Formula, Symmetry, Case, Functional, Remark, Result, observed
(010) WV surface, "Cmmm, no. 65", 6.6 Å film, SevenNet-0 (machine-learned potential), -, surface formation energy 4.1 J/m², -
(100) β-tin-type InSb surface, -, 9.0 Å film, DFT-r2SCAN, -, work function 4.6 eV, "InSb (F-43m): work function 4.77 eV (300 K, photoelectric emission)"
(100) MoWNb surface, "Fmm2, no. 42", 4.8 Å film, DFT-PBEsol, -, electronic density of states near the Fermi level (within about 0.2 eV) 1.412 states/eV per atom, -
ZnCdGeO4, "Pmma, no. 51", -, DFT (LDA), doubtful, direction-averaged hole mass m_h (harmonic mean) 2.678 m₀, -
(11-20) ordered GaP0.2As0.8 surface, "R3m, no. 160", 4.0 Å film, DFT-PBE, -, surface formation energy 0.4 J/m², -
Hf4SiCN2, C2/m, "neutral Si-on-N antisite, 24-atom cell, from the pure elements", DFT-PBE, -, defect formation energy 3.4 eV, -
Al6Co5Ru, "P4/mmm, no. 123", "substitutional Fe on the Co site (site 1 of 3), 1 in 10", DFT-PBE, -, energy of substitution 0.5 eV, -
ordered CdS0.5Se0.5, "R3m, no. 160", "neutral vacancy on the Cd sublattice (next to 1 S and 3 Se), 28-atom cell, from the pure elements", DFT-PBEsol, -, defect formation energy 3.4 eV, -
ordered Al0.5In0.5N, "P-4m2, no. 115", -, DFT-PBEsol, -, volume 13 Å³/atom, -
SnTiO4, Pmmm, -, DFT-r2SCAN, -, compression modulus 221 GPa, -
Mo4Ta3Ti, "Cmm2, no. 35", "substitutional Hf on the Mo site (site 4 of 4), 6.25% Hf", DFT-PBEsol, -, unit cell dimension a 3.193 angstrom; b-axis length 4.608 angstrom; lattice constant c 17.79 angstrom; average nearest-neighbor distance at the 14-coordinate dopant site 2.967 angstrom; relative variation of the volume per atom 0.949 %, -
C15 CaAl2, Fd-3m, "neutral Ca vacancy, 24-atom cell", DFT-r2SCAN, -, average outward breathing displacement of the defect's nearest neighbours -0.015 angstrom; displacement d_max of the most displaced host atom 0.201 angstrom, -